DFT results

When CaAu5Ga2 (space group Immm) is calculated with r2SCAN meta-GGA, the atomic volume is 19.7 Å3/atom.
When La3IrGa (space group P-1) is calculated with r2SCAN meta-GGA, the La 5d PDOS at EF (states/eV/La atom) is 0.80, the La 4f PDOS at EF (states/eV/La atom) is 0.083, the Ir 5d PDOS at EF (states/eV/Ir atom) is 0.18, the Ga 4s PDOS at EF (states/eV/Ga atom) is 0.028 and the Ga 4p PDOS at EF (states/eV/Ga atom) is 0.38.